Computed values

With r2SCAN+rVV10 with HSE06 band edges, we obtain for cubic CsCl(110) covered by cubic TlCl(100) a valence-band offset (film minus the substrate) of 1.74 eV and a conduction-band offset (film minus the substrate) of -2.59 eV.
With r2SCAN+rVV10 with HSE06 band edges, we obtain for tetragonal AgInS2(101) covered by monoclinic SrBi2O4(100) a valence-band offset (film minus the substrate) of -1.58 eV and a conduction-band offset (film minus the substrate) of 0.502 eV.
Calculations on orthorhombic Si2N2O(100) covered by orthorhombic PtF4(100) with r2SCAN+rVV10 with HSE06 band edges yield a valence-band offset (film minus the substrate) of -0.437 eV and a conduction-band offset (film minus the substrate) of -3.79 eV.
Calculations on cubic BaF2(111) covered by trigonal SrGeTeO6(11-22) with r2SCAN+rVV10 with HSE06 band edges yield a valence-band offset (film minus the substrate) of 1.64 eV and a conduction-band offset (film minus the substrate) of -1.95 eV.
Calculations on tetragonal SnO2(100) covered by cubic RbCl(100), lattice match 2 with r2SCAN+rVV10 with HSE06 band edges yield a valence-band offset (film minus the substrate) of -0.405 eV and a conduction-band offset (film minus the substrate) of 3.03 eV.
Calculations on cubic Cu2O(111) covered by rhombohedral NaScO2(0001) with r2SCAN+rVV10 with HSE06 band edges yield a valence-band offset (film minus the substrate) of 0.783 eV and a conduction-band offset (film minus the substrate) of 4.62 eV.
With r2SCAN+rVV10 with HSE06 band edges, we obtain for cubic CdTe(110) covered by cubic CdS(110) a valence-band offset (film minus the substrate) of -0.715 eV and a conduction-band offset (film minus the substrate) of 0.103 eV. Measurements on the interface of CdTe with CdS find a valence band offset of 0.94 eV (in size) and a conduction band offset of 0.03 eV (CdTe's edge is the higher, approximate, actual solar-cell interface).
With r2SCAN+rVV10 with HSE06 band edges, we obtain for hexagonal BN(0001) covered by rhombohedral LiRhO2(0001) a valence-band offset (film minus the substrate) of 3.31 eV and a conduction-band offset (film minus the substrate) of 1.17 eV.
Calculations on tetragonal CaGeN2(101) covered by hexagonal BaAl2O4(0001) with r2SCAN+rVV10 with HSE06 band edges yield a valence-band offset (film minus the substrate) of -1.51 eV and a conduction-band offset (film minus the substrate) of 0.118 eV.
Calculations on cubic Cu3VSe4(100) covered by cubic BeTe(100), lattice match 2 with r2SCAN+rVV10 with HSE06 band edges yield a valence-band offset (film minus the substrate) of 1.26 eV and a conduction-band offset (film minus the substrate) of 1.94 eV.
With r2SCAN+rVV10 with HSE06 band edges, we obtain for orthorhombic LaInO3(100) covered by cubic AlP(100) a valence-band offset (film minus the substrate) of 2.01 eV and a conduction-band offset (film minus the substrate) of -0.0719 eV.
Calculations on monoclinic Ba2Bi2O5(100) covered by cubic MgSe(100) with r2SCAN+rVV10 with HSE06 band edges yield a valence-band offset (film minus the substrate) of 0.823 eV and a conduction-band offset (film minus the substrate) of 0.632 eV.
With r2SCAN+rVV10 with HSE06 band edges, we obtain for R3c BaB2O4(11-20) on R-3m Sb2Te3(0001) a valence-band offset (film minus the substrate) of -2.66 eV and a conduction-band offset (film minus the substrate) of 3.85 eV.
Calculations on tetragonal MgGeP2(110) covered by orthorhombic Bi2SiO5(110) with r2SCAN+rVV10 with HSE06 band edges yield a valence-band offset (film minus the substrate) of -2.11 eV and a conduction-band offset (film minus the substrate) of -0.459 eV.
Calculations on P63mc AlN(11-20) on P-3m1 La2O3(01-11) with r2SCAN+rVV10 with HSE06 band edges yield a valence-band offset (film minus the substrate) of 1.06 eV and a conduction-band offset (film minus the substrate) of 1.43 eV.
With r2SCAN+rVV10 with HSE06 band edges, we obtain for Fddd Sc2Te3(001) on Pm-3m SrZrO3(110) a valence-band offset (film minus the substrate) of 3.97 eV and a conduction-band offset (film minus the substrate) of -0.554 eV.